First-principles data

compound, symmetry, system, method, remark, ΔE_f [eV atom⁻¹]
Na2KScF6, "Fm-3m, no. 225", -, DFT-r2SCAN, doubtful: it includes the strain energy of another functional's geometry, -3.3
Au2Ag, P63/mmc, -, DFT-r2SCAN, -, 0.0
PbGe9, "R3m, no. 160", -, SCAN, -, 0.1
Sr2TaO2S2, "Imm2, no. 44", -, DFT-r2SCAN, doubtful: it includes the strain energy of another functional's geometry, -2.4
SnNb2S6, -, freestanding sheet, DFT-PBE, doubtful: it includes the strain energy of another functional's geometry, -0.7
CdZnSiGeO6, R3, -, MACE-MPA-0 (machine-learned potential), -, -1.9
Ga2AlP2As, "P3m1, no. 156", -, WC, doubtful: it includes the strain energy of another functional's geometry, -0.4
ordered Cd0.75Hg0.25Te, "R3m, no. 160", -, MACE-MPA-0 (machine-learned potential), -, -0.4
NbWTi2O8, "P2/m, no. 10", -, TPSS, doubtful: it includes the strain energy of another functional's geometry, -2.6
BaPtAl, "P-6m2, no. 187", -, DFT-PBEsol, -, -0.7
KLiH2S2, P-4m2, -, DFT-PBEsol, -, -0.7
AuCuGa4, "Pmn21, no. 31", -, PBE+D4, doubtful: it includes the strain energy of another functional's geometry, -0.1
GeSi3O8, P312, P312 order with 50% unlike pairs, DFT-PBEsol, -, -2.5
TaWCrC, "P-3m1, no. 164", P-3m1 atomic arrangement with 17% mixed pairs, rSCAN, doubtful: it includes the strain energy of another functional's geometry, 0.1
Cs2CuScCl6, "P-3m1, no. 164", -, DFT-PBE, -, -2.0
NbV3Si3Ge, "Pm, no. 6", -, DFT-r2SCAN, doubtful: it includes the strain energy of another functional's geometry, -0.3